At the r²SCAN level, La3CO2 (Immm, no. 71) shows an avg. Bader charge (La) of 1.65 e, an avg. Bader charge (C) of -2.03 e and an avg. Bader charge (O) of -1.46 e. According to r²SCAN, SnCo2Fe4Si (P-4m2, no. 115) has a Drude plasma frequency of 5.45 eV, a √⟨v_F²⟩ of 4.73 ×10⁵ m/s, a product of resistivity and mean free path of 10.3 ×10⁻¹⁶ Ω m², a lowest free-carrier plasma energy of 5.21 eV, a maximum Drude plasma frequency of 5.56 eV and a resistivity–mean free path product along the best axis of 9.88 ×10⁻¹⁶ Ω m². According to r²SCAN, Ba4Ni3C5 (C2/m) has a volume-normalised absorption cross-section of a small spherical particle in water over 400–700 nm of 20 μm²/μm³ and a volume-normalised absorption cross-section of a small spherical particle in water over 700–1350 nm of 8.4 μm²/μm³. According to r²SCAN, V2PaCsO7 (P4/mmm, no. 123) has a Cs 5p PDOS per atom integrated over occupied states of 5.9, a centroid of the occupied Cs 5p PDOS (E_VBM = 0) of -8.43 eV, a Pa 6d PDOS per atom integrated over occupied states of 1.4, a centroid of the occupied Pa 6d PDOS (E_VBM = 0) of -5.54 eV, a Pa 5f PDOS per atom integrated over occupied states of 1.4 and a centroid of the occupied Pa 5f PDOS (E_VBM = 0) of -3.71 eV. At the r2SCAN+rVV10 level, Bi4RhNiBa2 (Amm2, no. 38) shows a Ni-site Vzz of 0.92 ×10²¹ V/m², an asymmetry parameter of the electric field gradient at Ni of 0.61, a magnitude of CQ(Ni) of 3.60 MHz, a highest nuclear quadrupole resonance frequency of nickel of 1.91 MHz, a Rh-site Vzz of -0.26 ×10²¹ V/m² and an asymmetry parameter of the electric field gradient at Rh of 0.06. At the r²SCAN level, Ga2BaGe2 (P-3m1, no. 164) shows a mean interband ε″ (800–2500 nm) of 13. According to r²SCAN, La2HfO5 (Cmcm) has an effective mass of holes in the c direction of 1.7 mₑ, a hole effective mass along a of 3.3 mₑ and a hole effective mass along the b axis of 4.8 mₑ. According to HSE, Nb2Ti2Y4O15 (Imm2, no. 44) has a theoretical minimum direct energy gap of 4.30 eV and a theoretical Eg (with SOC) of 4.22 eV. At the r²SCAN level, HfCrCuS4 (Imma, no. 74) shows a ΔEf of -1.25 eV/atom. According to r²SCAN, Sc4CoCu2 (Cmmm) has a stiffness coefficient c11 of 155 GPa, a stiffness coefficient c12 of 45.4 GPa, a stiffness coefficient c13 of 44.1 GPa, a stiffness coefficient c22 of 129 GPa, a stiffness coefficient c23 of 65.2 GPa and a stiffness coefficient c33 of 131 GPa. According to r2SCAN+U+rVV10, WK2Cl6 (C2/m, no. 12) has an effective mass of electrons of 5.30 mₑ. At the r²SCAN level, Pd2Ba5Na (Immm, no. 71) shows an electronic DOS at the Fermi energy of 0.72 per eV per atom.